Computed values

Q: What does PBEsol give for Hg1 Se1 Te2 Zn2 (P3m1, #156)?
A: The bulk modulus K is 50 GPa.